Computed values

| crystal | symmetry | case | theory | remark | result |
|---|---|---|---|---|---|
| a-InGaZnO (In:Ga:Zn = 2:1:1) | - | O atom (bonded to 1 In, 2 Ga and 1 Zn at 1.85 to 2.29 Å), quenched, defect-free, sample ID 8 | LAK on r2SCAN geometries | such values missed their lab check; a learned potential made the glass | nuclear quadrupole coupling constant C_Q of ¹⁷O -2.97 MHz |
| zinc blende Si0.5Ge0.5 | - | Cr_Si, an ordered alloy, charge 0, spin 1, about Td symmetry, nucleus: Si with 4 Ge at 2.39 to 2.40 Å, 3.92 Å from the atom with the most spin, mean of 12 alike | PBEsol on HSE06 geometries | may be spin-contaminated; the isotropic part lacks core polarization | ²⁹Si a_iso -9.29 MHz; silicon-29 dipolar hyperfine coupling constant (A∥ − A_iso)/2 0.23 MHz |
| InSb(110) surface without adsorbates | - | reaction H2O(g) → OH* + H* (dissociative adsorption; OH goes to the In atom and H to the Sb atom) at two bonded surface atoms (bare In and bare Sb), A = 1.80 nm² per surface cell | r2SCAN+rVV10 | - | product-state bond length of the newly formed O–In bond 2.01 Å; product-state bond length of the newly formed H–Sb bond 1.75 Å |
| β-Si3N4 | - | Cd_Si, charge 0, spin 1, about Cs symmetry, nucleus: Si with 4 N at 1.72 to 1.73 Å, 1.73 Å from the atom with the most spin | HSE | - | spin density integrated over the atom's Voronoi cell 0.000 electrons; net s-electron spin within the atom's projector augmented-wave sphere -0.003 electrons; integrated p spin density inside the atomic PAW sphere -0.008 electrons; d-orbital spin population in the atom's PAW sphere 0.006 electrons |
| reaction RhO(Cp)* → Rh(Cp)* + O* on Rh(100) | - | - | harmonic transition-state theory on rev-vdW-DF2 | this method missed its lab check on barriers; the barrier may be far too high, as the path may not begin at the reactant's lowest pose | log10 of the reverse rate constant in s⁻¹ at 300 °C, per site at unit coverages 6.8 |
| monoclinic ZrO2 | P21/c | interstitial Ni, charge +2, no free-carrier scattering, 1e20 defects/cm³, averaged over directions | r2SCAN + T-matrix and Boltzmann transport | this method missed its lab check on dopants that give free carriers; the defect's scattering is probably a little low; the host's anharmonic force constants fit less well than usual | lattice thermal conductivity at 300 K with defect scattering from force-constant changes only (defect mass neglected) 9.59 W m⁻¹ K⁻¹ |
| amorphous In-Zn oxide (In:Zn = 2:1) | - | O atom (bonded to 3 In and 1 Zn; 3.43 Å from the defect) at an O vacancy holding two H (charge 0; as two H on metals; the missing O was bonded to 4 In; nearest metals In at 2.1 Å, In at 2.3 Å, In at 2.4 Å, In at 2.8 Å and Zn at 3.7 Å) | HSE06 on r2SCAN geometries | such values missed their lab check; a learned potential made the glass | nuclear quadrupole coupling constant C_Q of ¹⁷O 3.12 MHz |
| reaction Rh(Cp)* → Rh(cyclo[CCHCHCHCH])* + H* on Al/Rh-terminated RhAl(110) precovered with 3.0 Cl per nm² | - | in-plane cell area 1.01 nm² | r2SCAN+rVV10//rev-vdW-DF2 | the same calculation in rev-vdW-DF2 missed its lab check on clean surfaces' barriers; it binds differently on the clean surface | transition-state energy relative to that on the clean surface, both referenced to the gas phase 0.11 eV |